[DFT (r2SCAN)] Ta4MnNi [I422]: absorption cross section per unit volume of a small sphere in water from 400 to 700 nm = 12 μm²/μm³, absorption cross section per unit volume of a small sphere in water from 700 to 1350 nm = 3.8 μm²/μm³
[DFT (r2SCAN)] Zr2Pd3Ag [P4mm]: absorption cross section per unit volume of a small sphere in water from 400 to 700 nm = 10 μm²/μm³, absorption cross section per unit volume of a small sphere in water from 700 to 1350 nm = 8.4 μm²/μm³
[DFT (r2SCAN)] Ca2Pd5Zn4 [Fmmm]: absorption cross section per unit volume of a small sphere in water from 400 to 700 nm = 23 μm²/μm³, absorption cross section per unit volume of a small sphere in water from 700 to 1350 nm = 4.9 μm²/μm³
[r²SCAN+rVV10] Y3SbSe2 [P-3m1]: absorption cross section per unit volume of a small sphere in water from 400 to 700 nm = 19 μm²/μm³, absorption cross section per unit volume of a small sphere in water from 700 to 1350 nm = 20 μm²/μm³
[DFT (r2SCAN)] Zr3Mn2Al [P4/mmm]: absorption cross section per unit volume of a small sphere in water from 400 to 700 nm = 16 μm²/μm³, absorption cross section per unit volume of a small sphere in water from 700 to 1350 nm = 3.5 μm²/μm³
[DFT (r2SCAN)] HfNiPd [Amm2]: absorption cross section per unit volume of a small sphere in water from 400 to 700 nm = 13 μm²/μm³, absorption cross section per unit volume of a small sphere in water from 700 to 1350 nm = 5.1 μm²/μm³
[DFT (r2SCAN)] Cu2ZnInS4 [I-42m]: absorption cross section per unit volume of a small sphere in water from 400 to 700 nm = 3.1 μm²/μm³, absorption cross section per unit volume of a small sphere in water from 700 to 1350 nm = 19 μm²/μm³
[DFT (r2SCAN)] Y2Pd3CuSi4 [P-4m2]: absorption cross section per unit volume of a small sphere in water from 400 to 700 nm = 23 μm²/μm³, absorption cross section per unit volume of a small sphere in water from 700 to 1350 nm = 7.0 μm²/μm³
[r²SCAN+rVV10] Gd2SbI2 [P-3m1]: absorption cross section per unit volume of a small sphere in water from 400 to 700 nm = 13 μm²/μm³, absorption cross section per unit volume of a small sphere in water from 700 to 1350 nm = 11 μm²/μm³
[DFT (r2SCAN)] ZrCo4Rh [F-43m]: absorption cross section per unit volume of a small sphere in water from 400 to 700 nm = 12 μm²/μm³, absorption cross section per unit volume of a small sphere in water from 700 to 1350 nm = 3.5 μm²/μm³
[DFT (r2SCAN)] GaRh2Se4 [Fd-3m]: absorption cross section per unit volume of a small sphere in water from 400 to 700 nm = 12 μm²/μm³, absorption cross section per unit volume of a small sphere in water from 700 to 1350 nm = 4.8 μm²/μm³
[DFT (r2SCAN)] Ta6MoCr [I4/mmm]: absorption cross section per unit volume of a small sphere in water from 400 to 700 nm = 13 μm²/μm³, absorption cross section per unit volume of a small sphere in water from 700 to 1350 nm = 5.4 μm²/μm³